Computed values

compound	symmetry	case	method	ionisation energy [eV]
tetragonal Cd₂CuInS₄(110)	I4̄2m, No. 121	S termination above 2 Cd, from the bulk band edges	r²SCAN	5.37
orthorhombic BaLa₂NiO₅(011)	Immm, No. 71	half a layer of Ba termination above O, from the bulk band edges	HSE	3.60
monoclinic BHO₄Zn₂(101̄)	P2₁, No. 4	OH termination above Zn, from the bulk band edges	HSE	6.50
rhombohedral C₃In₂N₆(101̄1)	R3̄c, No. 167	CN₂ termination above InN, from the bulk band edges	HSE	7.70
hexagonal BaIn₂P₂(101̄0)	P6₃/mmc, No. 194	In (out of InP) termination above P (out of InP) and Ba, from the bulk band edges	r2SCAN+rVV10	2.65
Sr2CoSi2O7	P-421m	(110) surface, ending in SiO over 2 O, from the bulk band edges	r2SCAN+U	5.56
Ge4SeS3	Pm	(103) surface, ending in Ge over 2 S, from the bulk band edges	HSE	4.89
tetragonal perovskite O₃SnTi(210)	-	half a layer of SnO termination above TiO₂, from the bulk band edges	r²SCAN	5.38
tetragonal Mg₅Se₄Te(001)	I4̄m2, No. 119	half a layer of Te termination above Mg, from the bulk band edges	HSE	7.48
rhombohedral BiTe₂Tl(101̄1)	R3̄m, No. 166	half a layer of Bi termination above Te, from the bulk band edges	HSE	4.45
catamarcaite (Cu₆GeS₈W)	-	(101̄1) slab, 2 S termination above Cu, from the bulk band edges	HSE	6.61
orthorhombic BCCl₂NSr₃(201)	Pnma, No. 62	SrCl (out of Sr₂CCl) termination above N, SrB, SrC (out of Sr₂CCl) and CCl, from the bulk band edges	r²SCAN	2.95